Computed values

[HSE06] Na₃Li₈CuAl₁₂O₂₄ (#1): magnetic moment = 0.00 μB per atom
[r²SCAN+rVV10] BeSnAs2 (Pna21): magnetic moment = 0.00 μB per atom
[r2SCAN] NiPd2 (I4/mmm): magnetic moment = 0.54 μB per atom
[r²SCAN+U] Co₈O₉ (#156): magnetic moment = 0.00 μB per atom
[r²SCAN+rVV10] Sc₆Ge₅Se₁₈ (#164) (remark: the magnetic order is undecided): magnetic moment = 0.04 μB per atom
[r2SCAN] Al₁₇O₂₁N₃ (#1): magnetic moment = 0.00 μB per atom
[r²SCAN+rVV10] metacinnabar (HgS): magnetic moment = 0.00 μB per atom
[r²SCAN+U+rVV10] Co₂(SeO₃)(TeO₃) (#148): magnetic moment = 0.00 μB per atom
[r2SCAN] HfZrRu4Si2 (P4/mmm): magnetic moment = 0.00 μB per atom
[r2SCAN] Bi₃SbO₈ (#2): magnetic moment = 0.00 μB per atom
[r²SCAN+rVV10] Cs₂HgSe (#225): magnetic moment = 0.00 μB per atom
[r²SCANh] Ag15CuTaP15N32 (I-4): magnetic moment = 0.00 μB per atom
[r²SCAN+rVV10] Sn4As3 (R-3m): magnetic moment = 0.00 μB per atom
[r2SCAN] La₆Hf₁₀SnSe₆S₂₀ (#12): magnetic moment = 0.00 μB per atom
[r²SCAN+rVV10] BaSrCdMoO₆ (#148): magnetic moment = 0.00 μB per atom
[r²SCAN+rVV10] Cu₃TaTe₂Se₂ (#216): magnetic moment = 0.00 μB per atom
[r2SCAN] rock-salt BaO (#225): magnetic moment = 0.00 μB per atom
[r2SCAN] NaLiCuP (#31): magnetic moment = 0.00 μB per atom
[r²SCAN+rVV10] Sc₄InN₅ (#166): magnetic moment = 0.00 μB per atom
[HSE06] LiPb₃SiSe₄Cl₃ (#173): magnetic moment = 0.00 μB per atom
[r²SCAN+rVV10] Cs6Li5AlAs2Te2Se2 (Ibam): magnetic moment = 0.00 μB per atom
[r²SCAN+U] Li₄Mn₂V₃Sb₃O₁₆ (#8): magnetic moment = 0.00 μB per atom
[r2SCAN] Nb₆AuBi (#51): magnetic moment = 0.00 μB per atom
[optB86b-vdW] GeTe (#163): magnetic moment = 0.00 μB per atom
[r²SCAN+rVV10] Ba₂InBi₂F (#132): magnetic moment = 0.00 μB per atom
[r²SCAN+rVV10] Sc4Si3Te (Cmcm): magnetic moment = 0.00 μB per atom
[r2SCAN] A15 Ta₃Si (#223): magnetic moment = 0.00 μB per atom
[r2SCAN] W₆GeSi (#51): magnetic moment = 0.00 μB per atom
[r²SCAN+rVV10] V₂O₅·3H₂O (#1): magnetic moment = 0.00 μB per atom
[r2SCAN] Nb₂InB (#63): magnetic moment = 0.00 μB per atom
[r2SCAN] Y₃BiO₃ (#12): magnetic moment = 0.00 μB per atom
[r2SCAN] Na₅Au₃Hf₄O₁₂ (#189): magnetic moment = 0.00 μB per atom